Calculated properties

[one-shot HSE06 on r²SCAN+rVV10 orbitals and geometries] unsupported 8-cation-layer slab model of the (0001) surface of α-Al2O3 (corundum, R-3c), planes indexed using lattice constants 4.8, 4.8, 13.0 Å, after adsorption of 3 H2O on each face of the 20 Å² cell (remark: not checked against measurements): energy relative to the bulk α (corundum, R-3c) phase and free H2O at 0 K = -28.2 meV per cation